{"compound": "orthorhombic LiCrSnO4", "space_group": "Imma, #74", "method": "HSE", "computed minimum vertical gap between the valence and conduction bands [eV]": 4.39, "D_calc [g/cc]": 5.13, "signed distance to the hull of all other phases (positive above) [meV/atom]": 23}
{"compound": "MgAl2SnN4", "space_group": "I-42m", "method": "GW (G0W0@HSE06)", "computed VBM–CBM gap [eV]": 4.14}